Task: estimate the r2SCAN, Reuss's bound at 300 K result for BaSr$_2$Y$_6$O$_{12}$ (P$\bar{6}$).
Answer: bulk modulus (Reuss bound) at 300 K calculated with r²SCAN 116.6 GPa

Q: What does r2SCAN meta-GGA give for LuZn3N3 (P63/mmc)?
A: The ΔE$_f$ is -0.63 eV atom⁻¹.

Task: estimate the r2SCAN+rVV10 result for NiAuBi2 (P-3m1).
Answer: average volume per atom 22.1 Å³ per atom

Task: estimate the DFT (PBEsol) result for KCo$_4$Sb$_{12}$ (Im$\bar{3}$).
Answer: average volume per atom 21.9 Å³ per atom

Task: estimate the Meep, on r2SCAN result for LaScPt$_2$Ge$_2$ (P$\bar{3}$m1).
Answer: dense L/S contrast of the mask 95.1 % and best focus (BF) difference between two pitches on the photomask 7.1 nm

Q: What does r2SCAN meta-GGA give for In$_2$Ga$_4$O$_9$ (P$\bar{3}$c1)?
A: The lattice contribution to the thermal conductivity along a at 300 K (Boltzmann transport, r2SCAN functional) is 6.34 W/m-K, the r2SCAN lattice thermal conductivity κ$_L$ in the b direction at 300 K from the phonon Boltzmann equation is 6.34 W/m-K, the r2SCAN BTE lattice thermal conductivity along c at 300 K is 8.68 W/m-K, the phonon mean free path at which the normalized cumulative κ$_L$ reaches 0.5 (BTE with r2SCAN, T = 300 K) is 43.6 nm, the average LTC at 300 K excluding isotope scattering, from r2SCAN Boltzmann transport calculations is 7.19 W/m-K and the τ$_{4ph}$⁻¹/τ$_{tot}$⁻¹ for heat-carrying modes (r2SCAN-BTE, T = 300 K) is 7.0 %.

Task: estimate the r2SCAN meta-GGA result for Ba$_2$Y$_2$Zn$_8$O$_{13}$ (Cm).
Answer: calculated density 5.53 g/cm³, signed distance to the hull of all other phases (positive above) 45 meV per atom and atomisation energy per atom 4.68 eV atom⁻¹

Q: What does r2SCANh give for ErBiO$_3$ (R3c)?
A: The calculated density is 9.05 g/cm³ and the signed distance to the hull of all other phases (positive above) is 46 meV per atom.